Crystal  Case  Method  Remark  Result
w-ZnO:Sr with Sr at 25% of cation sites  stress-free, one quasi-random Zn36Sr12O48 cell, lowest unconstrained path found for polarization reversal in 48 formula units  r²SCAN+rVV10  -  cell volume per cation at the saddle point 27.27 Å^3; c/a (TS) 1.588; calculated energy band gap (at the transition state) 1.68 eV
boron-doped Al0.67Sc0.33N, hexagonal BN-like polymorph with planarity enforced, 8.33% cation-site doping  clamped to the wurtzite phase's (0001) plane at +3% biaxial strain, one quasi-random Al28Sc16B4N48 cell  r²SCAN+rVV10  -  V/N_cation 21.53 Å^3; ratio of lattice constants c/a 1.332; mean biaxial stress (tension positive) -1.4 GPa
wurtzite ZnO with 8.33% Li and 8.33% Al on the cation sublattice  stress-free, one quasi-random Zn40Li4Al4O48 cell  r²SCAN+rVV10  -  V/N_cation 22.88 Å^3; ratio of lattice constants c/a 1.604; mean internal coordinate u 0.3822
wurtzite AlN with 16.7% Ca and 16.7% Hf on the cation sublattice  (0001) film at +1% biaxial strain, one quasi-random Al32Ca8Hf8N48 cell  r²SCAN+rVV10  -  V/N_cation 24.44 Å^3; ratio of lattice constants c/a 1.527; mean internal coordinate u 0.3945; mean biaxial stress (tension positive) 2.8 GPa
tetragonal (P42/nmc) Hf0.5Zr0.5O2 with Ga on 6.25% of the cation sites and compensating vacancies on 1.56% of the O sites  clamped to the polar phase's (001) plane at 0% biaxial strain, in its own lowest orientation, one quasi-random Hf15Zr15Ga2O63 cell  r²SCAN+rVV10  the tetragonal cell is distorted, and is tetragonal only on average  V/N_cation 33.36 Å^3; mean biaxial stress (tension positive) 0.6 GPa
wurtzite AlN with 4.17% Zn and 4.17% Ti on the cation sublattice  stress-free, one quasi-random Al44Zn2Ti2N48 cell, lowest unconstrained path found for polarization reversal in 48 formula units  r²SCAN+rVV10  -  cell volume per cation at the saddle point 21.39 Å^3; c/a (TS) 1.611; calculated energy band gap (at the transition state) 2.92 eV
Si-doped wurtzite Al0.75Sc0.25N with Si on 12.5% of cation sites and charge-compensating vacancies on 4.17% of cation sites  stress-free, one quasi-random Al28Sc12Si6N48 cell, lowest unconstrained path found for polarization reversal in 48 formula units  r²SCAN+rVV10  -  cell volume per cation at the saddle point 22.39 Å^3; c/a (TS) 1.533; calculated energy band gap (at the transition state) 2.93 eV
charge-compensated Ba-doped tetragonal Hf0.75Zr0.25O2 (P42/nmc) with Ba on 3.12% of cation sites and vacancies on 1.56% of O sites  stress-free, one quasi-random Hf23Zr8BaO63 cell  r²SCAN+rVV10  the tetragonal cell is distorted, and is tetragonal only on average  V/N_cation 33.44 Å^3
AlN in the zinc blende structure with zinc occupying 6.25% of the cation sites and compensating vacancies at 2.08% of the nitrogen sites  stress-free, one quasi-random Al45Zn3N47 cell  r²SCAN+rVV10  -  V/N_cation 21.09 Å^3
tetragonal (P42/nmc) Hf0.5Zr0.5O2 with Sc on 3.12% of the cation sites and Ta on 3.12% of the cation sites  stress-free, one quasi-random Hf15Zr15ScTaO64 cell  r²SCAN+rVV10  -  V/N_cation 33.20 Å^3
wurtzite GaN with 8.33% Ca and 8.33% Zr on the cation sublattice  stress-free, one quasi-random Ga40Ca4Zr4N48 cell, uniform polarization reversal through the layered hexagonal structure  r²SCAN+rVV10  -  cell volume per cation at the saddle point 23.44 Å^3; c/a (TS) 1.376; calculated energy band gap (at the transition state) 1.62 eV
Pca2₁ HfO2 with 3.12% Ca on cation sites, compensated by vacancies on 1.56% of O sites  (001) film at +1% biaxial strain, one quasi-random Hf31CaO63 cell, uniform polarization reversal with oxygen crossing the cation planes, through Pbcm  r²SCAN+rVV10  -  cell volume per cation at the saddle point 32.80 Å^3; calculated energy band gap (at the transition state) 3.67 eV
polar orthorhombic (Pca21) Hf0.75Zr0.25O2 with uncompensated vacancies on 1.56% of the O sites  stress-free, one quasi-random Hf24Zr8O63 cell, lowest unconstrained path found for polarization reversal in 32 formula units  r²SCAN+rVV10  -  cell volume per cation at the saddle point 32.90 Å^3; calculated energy band gap (at the transition state) 1.99 eV
Pca2₁ ZrO2 with 3.12% Ca on cation sites, compensated by vacancies on 1.56% of O sites  (001) film at +1% biaxial strain, one quasi-random Zr31CaO63 cell, lowest unconstrained path found for polarization reversal in 32 formula units  r²SCAN+rVV10  -  cell volume per cation at the saddle point 34.85 Å^3; calculated energy band gap (at the transition state) 3.94 eV
ZrO2:Ge (Pca2₁, Ge on 6.25% of cation sites)  (111) film at +1% biaxial strain, one quasi-random Zr30Ge2O64 cell, uniform polarization reversal with oxygen crossing the cation planes, through Pbcm  r²SCAN+rVV10  -  cell volume per cation at the saddle point 33.45 Å^3; calculated energy band gap (at the transition state) 3.99 eV
polar orthorhombic (Pca21) HfO2 with Nb on 6.25% of the cation sites and N on 3.12% of the anion sites  stress-free, one quasi-random Hf30Nb2O62N2 cell, uniform polarization reversal through the tetragonal structure  r²SCAN+rVV10  the tetragonal structure is distorted  cell volume per cation at the saddle point 33.29 Å^3; calculated energy band gap (at the transition state) 3.78 eV
w-AlN:In with In at 16.7% of cation sites  (0001) film at -3% biaxial strain, one quasi-random Al40In8N48 cell, uniform polarization reversal through the layered hexagonal structure  r²SCAN+rVV10  -  cell volume per cation at the saddle point 22.34 Å^3; c/a (TS) 1.771; calculated energy band gap (at the transition state) 2.38 eV
polar orthorhombic (Pca21) HfO2 with La on 6.25% of the cation sites and Nb on 6.25% of the cation sites  (001) film at 0% biaxial strain, one quasi-random Hf28La2Nb2O64 cell  r²SCAN+rVV10  -  V/N_cation 33.78 Å^3; average polar distortion amplitude per anion, measured from the fluorite positions 0.279 Å; mean biaxial stress (tension positive) 0.0 GPa
polar orthorhombic (Pca21) Hf0.5Zr0.5O2 with Ga on 6.25% of the cation sites and F on 3.12% of the anion sites  stress-free, one quasi-random Hf15Zr15Ga2O62F2 cell, uniform polarization reversal through the tetragonal structure  r²SCAN+rVV10  the tetragonal structure is distorted  cell volume per cation at the saddle point 33.64 Å^3; calculated energy band gap (at the transition state) 4.69 eV
Pca2₁ ZrO2 with 6.25% Y on cation sites, compensated by vacancies on 1.56% of O sites  (111) film at -1% biaxial strain, one quasi-random Zr30Y2O63 cell  r²SCAN+rVV10  -  V/N_cation 33.90 Å^3; average polar distortion amplitude per anion, measured from the fluorite positions 0.274 Å; mean biaxial stress (tension positive) -3.5 GPa
layered hexagonal (held flat) Al0.67Sc0.33N with Gd on 4.17% of the cation sites  stress-free, one quasi-random Al30Sc16Gd2N48 cell  r²SCAN+rVV10  -  V/N_cation 22.49 Å^3; ratio of lattice constants c/a 1.257
Pca2₁ Hf0.5Zr0.5O2 with 6.25% Sc on cation sites, compensated by vacancies on 1.56% of O sites  (111) film at 0% biaxial strain, one quasi-random Hf15Zr15Sc2O63 cell, uniform polarization reversal with oxygen crossing the cation planes, through Pbcm  r²SCAN+rVV10  -  cell volume per cation at the saddle point 33.01 Å^3; calculated energy band gap (at the transition state) 3.86 eV
wurtzite Al0.67Sc0.33N with In on 16.7% of the cation sites  stress-free, one quasi-random Al24Sc16In8N48 cell  r²SCAN+rVV10  -  V/N_cation 24.61 Å^3; ratio of lattice constants c/a 1.544; mean internal coordinate u 0.3924
Hf0.5Zr0.5O2:Ge (Pca2₁, Ge on 6.25% of cation sites)  clamped to the polar phase's (001) plane at -3% biaxial strain, in its own lowest orientation, one quasi-random Hf15Zr15Ge2O64 cell  r²SCAN+rVV10  -  V/N_cation 33.16 Å^3; mean biaxial stress (tension positive) -3.2 GPa